Crystal  Case  Theory  Remark  I$_{IR}$ per cell (in-plane, x + y) [km/mol]
α-cristobalite SiO$_2$(101) slab bearing 4.9 single silanols (≡Si-OH) per square nanometer of surface  band of the Hf-Cl stretch of Cl bonded to Hf (the lower in wavenumber of 2 such; one mode per cell) at the reacting site after the step O-HfCl3* + N2H4 → O-HfCl2(NHNH2)* + HCl (earlier: HfCl4 binds at O-H and loses Cl as HCl), 1.6 nm² per periodic cell  GGA-PBEsol  not checked against measurements; another conformer than in r2SCAN+rVV10; the product may have lower forms; less sure, as it couples to atoms that were held; rough, from few k-points  210